First-principles data

Experiment gives ZrIr3 (Pm-3m) a = 3.943 Å (Cu3Au type). Cu3Au-type ZrIr$_3$ was studied in DFT (PBEsol), where its cell parameter a equals 3.933 angstrom.

Zr$_6$CuBi$_2$ (P-62m) was studied in r2SCAN meta-GGA, where its cell parameter a equals 7.821 angstrom and its c equals 3.814 angstrom.